1. M-type LuTaO4, nickel substitutional on tantalum (Ni_Ta), 1/4 substitution: r2SCAN+rVV10 net spin moment of the cell 1 μB, largest spin moment on one atom 0.273 μB
2. V2W7 (space group P-3m1, No. 164): DFT (r2SCAN) lattice constant a 4.417 Å, lattice constant c 8.145 Å, density 16.76 g/cm³, mean distance to the nearest neighbour 2.703 Å, shortest distance between two atoms 2.703 Å